First-principles data

Ru (ruthenium metal) (space group P63/mmc, #194), phosphorus solute on a ruthenium site at an edge ⟨a⟩ dislocation on the basal plane, b = 1/3⟨11-20⟩, ξ ∥ ⟨1-100⟩, gliding on (0001), periodic images of the defect 9.3 Å apart along the line by DFT (PBEsol) -> nearest-neighbor distance of P at the dislocation core 2.27 angstrom, Löwdin atomic charge of P at the dislocation core -0.03 e, distance of the lowest-energy site from the dislocation core centre 2.0 angstrom, excess Voronoi volume of the lowest-energy site, evaluated in the undecorated dislocation core 8.9 %
AlAs (aluminum arsenide) (space group F-43m, #216), phosphorus on an arsenic site at an antiphase domain boundary lying on (110), with an in-plane translation away from the ideal structure, q = 0 by DFT (r2SCAN) -> nearest-neighbour distance of P at the site closest to the fault plane 2.367 angstrom, distance between P and its closest neighboring atom, far from the fault 2.4 angstrom, relaxation volume Ω_rel in the bulk-like region distant from the fault -5.0 Å3
SiC (silicon carbide) (space group P63mc, #186), P_Si at the Si core of the basal-plane 30° Shockley partial dislocation, 4H polytype, Burgers vector 1/3⟨1-100⟩, line along ⟨11-20⟩, glide plane (0001), core structure: glide set, with its core atoms paired along the line, one defect per 12.3 Å of line by DFT (r2SCAN) -> nearest-neighbor distance of P in bulk, q = +1 1.82 angstrom, Löwdin partial charge of P in the bulk for the +1 charge state 1.30 e
GaN (gallium(III) nitride) (space group P63mc, #186), phosphorus on the nitrogen sublattice at a threading edge dislocation with b = 1/3⟨11-20⟩, Burgers vector 1/3⟨11-20⟩, line along [0001], glide plane (1-100), core structure: 5/7 ring, one defect per 10.4 Å of line by DFT (r2SCAN) -> dNN(P) at the dislocation core, q = +1 1.73 angstrom, Löwdin atomic charge of P at the dislocation core (defect charge state +1) 0.35 e, Hirshfeld-projected atomic moment of phosphorus at the dislocation core for defect charge +1 0.16 μB, distance from the dislocation core center to the most stable site, q = +1 0.5 angstrom, excess Voronoi volume, in the undecorated dislocation core, of the lowest-energy site for defect charge +1 -3.5 %
Al (aluminum) (space group Fm-3m, #225), P substituting for Al at the unstable stacking fault for 1/6[11-2] slip on (111) by DFT (r2SCAN) -> nearest-neighbour distance of P at the site closest to the fault plane 2.615 angstrom, distance between P and its closest neighboring atom, far from the fault 2.769 angstrom, relaxation volume Ω_rel in the bulk-like region distant from the fault -1.9 Å3